With DFT (r2SCAN), we obtain for CaSc2Au4Zn (R-3m, no. 166) a volume of 19.8 Å³/atom.

With DFT (r2SCAN), we obtain for LiHf2S4 (C2/m, no. 12) a volume of 20.1 Å³/atom.

With DFT (r2SCAN), we obtain for Pd3Au4Zn2 (Immm, no. 71) a volume of 16.1 Å³/atom.

With r2SCAN+rVV10, we obtain for Ba8IrAu2 (C2/m, no. 12) a volume of 49.5 Å³/atom.

With r2SCAN+rVV10, we obtain for Fr2NiVS4 (Fddd, no. 70) a volume of 29.3 Å³/atom.

With r2SCAN+U+rVV10, we obtain for RbTlNiBr4 (P21/m) a volume of 32.5 Å³/atom.

Calculations on Tl3La(BO3)4 (R32, no. 155) with DFT (r2SCAN) yield a volume of 12.4 Å³/atom.

With DFT (r2SCAN), we obtain for Ir3Zn5 (I4/mmm, no. 139) a volume of 13.6 Å³/atom.